| compound | method | remark | standard deviation over sites of the reaction energy for filling the O vacancy from ½F2 (charge 0 when empty, +1 when filled, Fermi level at the CBM) [eV] | standard deviation over sites of the reaction energy for filling the O vacancy from ½F2 (charge +2 when empty, +1 when filled, Fermi level at the CBM) [eV] |
|---|---|---|---|---|
| substitutional F on the O site in amorphous Ga-Zn-O (Ga:Zn = 1:2) | r²SCAN | a learned potential made the glass; not checked against measurements | 0.38 | 0.41 |